When a dilute Au solute in Ta5Mo4Fe (P4/mmm, #123) is calculated with r2SCAN meta-GGA, the gold heat of solution is -0.04 eV, the heat of solution of gold at its solubility limit is 0.26 eV and the change in crystal volume on incorporating a single gold impurity is 1.9 Å³.